Calculated properties

## Y2Ir3CuSi4 (space group P-4m2, tetragonal)
DFT-r2SCAN results
interband part of Im ε(ω) at a photon energy of 0.5 eV: 67
interband part of Im ε(ω) at a photon energy of 0.75 eV: 65
interband part of Im ε(ω) at a photon energy of 1 eV: 43
interband part of Im ε(ω) at a photon energy of 1.25 eV: 30
interband part of Im ε(ω) at a photon energy of 1.5 eV: 24
interband part of Im ε(ω) at a photon energy of 2 eV: 10

## Ni7Zn6Ge2 (space group Fd-3m, cubic)
DFT-r2SCAN results
interband part of Im ε(ω) at a photon energy of 3 eV: 7.7
interband part of Im ε(ω) at a photon energy of 5 eV: 9.0

## Ba2ZnSi (space group P21/m, monoclinic)
DFT-r2SCAN results
interband part of Im ε(ω) at a photon energy of 0.5 eV: 24
interband part of Im ε(ω) at a photon energy of 0.75 eV: 16
interband part of Im ε(ω) at a photon energy of 1 eV: 12
interband part of Im ε(ω) at a photon energy of 1.25 eV: 17
interband part of Im ε(ω) at a photon energy of 1.5 eV: 15
interband part of Im ε(ω) at a photon energy of 2 eV: 11

## Zn6Ga (space group R-3, rhombohedral)
DFT-r2SCAN results
interband part of Im ε(ω) at a photon energy of 0.5 eV: 88
interband part of Im ε(ω) at a photon energy of 0.75 eV: 87
interband part of Im ε(ω) at a photon energy of 1 eV: 78
interband part of Im ε(ω) at a photon energy of 1.25 eV: 60
interband part of Im ε(ω) at a photon energy of 1.5 eV: 55
interband part of Im ε(ω) at a photon energy of 2 eV: 40

## Ba2AgZn3Ge4 (space group P-4m2)
DFT-r2SCAN results
interband part of Im ε(ω) at a photon energy of 3 eV: 15
interband part of Im ε(ω) at a photon energy of 5 eV: 7.2

## YNiZn4 (space group P-6m2, hexagonal)
DFT-r2SCAN results
interband part of Im ε(ω) at a photon energy of 0.5 eV: 133
interband part of Im ε(ω) at a photon energy of 0.75 eV: 39
interband part of Im ε(ω) at a photon energy of 1 eV: 21
interband part of Im ε(ω) at a photon energy of 1.25 eV: 17
interband part of Im ε(ω) at a photon energy of 1.5 eV: 12
interband part of Im ε(ω) at a photon energy of 2 eV: 13

## CaYCu4 (space group Imm2, orthorhombic)
DFT-r2SCAN results
interband part of Im ε(ω) at a photon energy of 0.5 eV: 93
interband part of Im ε(ω) at a photon energy of 0.75 eV: 40
interband part of Im ε(ω) at a photon energy of 1 eV: 33
interband part of Im ε(ω) at a photon energy of 1.25 eV: 29
interband part of Im ε(ω) at a photon energy of 1.5 eV: 22
interband part of Im ε(ω) at a photon energy of 2 eV: 14

## V3Si2 (space group P4/mbm, tetragonal)
DFT-r2SCAN results
interband part of Im ε(ω) at a photon energy of 0.5 eV: 57
interband part of Im ε(ω) at a photon energy of 0.75 eV: 46
interband part of Im ε(ω) at a photon energy of 1 eV: 38
interband part of Im ε(ω) at a photon energy of 1.25 eV: 31
interband part of Im ε(ω) at a photon energy of 1.5 eV: 27
interband part of Im ε(ω) at a photon energy of 2 eV: 21

## Ca2YAg3 (space group Cmmm, orthorhombic)
DFT-r2SCAN results
interband part of Im ε(ω) at a photon energy of 3 eV: 4.2
interband part of Im ε(ω) at a photon energy of 5 eV: 3.4

## Ni5As4 (space group C2/m)
DFT-r2SCAN results
interband part of Im ε(ω) at a photon energy of 0.5 eV: 93
interband part of Im ε(ω) at a photon energy of 0.75 eV: 57
interband part of Im ε(ω) at a photon energy of 1 eV: 42
interband part of Im ε(ω) at a photon energy of 1.25 eV: 30
interband part of Im ε(ω) at a photon energy of 1.5 eV: 25
interband part of Im ε(ω) at a photon energy of 2 eV: 17

## Nb12PtSn3 (space group Pmmm)
DFT-r2SCAN results
interband part of Im ε(ω) at a photon energy of 3 eV: 18
interband part of Im ε(ω) at a photon energy of 5 eV: 10

## ZrPd9Al2 (space group P4/mmm, tetragonal)
DFT-r2SCAN results
interband part of Im ε(ω) at a photon energy of 0.5 eV: 52
interband part of Im ε(ω) at a photon energy of 0.75 eV: 44
interband part of Im ε(ω) at a photon energy of 1 eV: 28
interband part of Im ε(ω) at a photon energy of 1.25 eV: 22
interband part of Im ε(ω) at a photon energy of 1.5 eV: 28
interband part of Im ε(ω) at a photon energy of 2 eV: 33

## Ti4AuIn (space group Cmmm)
DFT-r2SCAN results
interband part of Im ε(ω) at a photon energy of 0.5 eV: 54
interband part of Im ε(ω) at a photon energy of 0.75 eV: 47
interband part of Im ε(ω) at a photon energy of 1 eV: 35
interband part of Im ε(ω) at a photon energy of 1.25 eV: 37
interband part of Im ε(ω) at a photon energy of 1.5 eV: 37
interband part of Im ε(ω) at a photon energy of 2 eV: 24

## Sr2ZrIrO6 (space group Fm-3m, cubic)
DFT-r2SCAN results
interband part of Im ε(ω) at a photon energy of 0.5 eV: 1.2
interband part of Im ε(ω) at a photon energy of 0.75 eV: 0.27
interband part of Im ε(ω) at a photon energy of 1 eV: 0.09
interband part of Im ε(ω) at a photon energy of 1.25 eV: 0.03
interband part of Im ε(ω) at a photon energy of 1.5 eV: 0.00
interband part of Im ε(ω) at a photon energy of 2 eV: 0.00

## TiPd4Zn2Sn (space group P4/mmm, tetragonal)
DFT-r2SCAN results
interband part of Im ε(ω) at a photon energy of 3 eV: 13
interband part of Im ε(ω) at a photon energy of 5 eV: 8.5

## Sc4TiRu5 (space group P4/mmm, tetragonal)
DFT-r2SCAN results
interband part of Im ε(ω) at a photon energy of 3 eV: 19
interband part of Im ε(ω) at a photon energy of 5 eV: 13